Crystal & Symmetry & Case & Functional & Result \\
\hline
Pt3Ti2S3Se7 & P3m1 & +5.4% shear, axes [11-20] and [1-100] & HSE06+D3(BJ) & calculated E_gap 0.00 eV \\
TiCo2NiSi4 & Pm & - & OFR2 & electronic density of states near the Fermi level (within about 0.2 eV) 0.468 states/eV per atom \\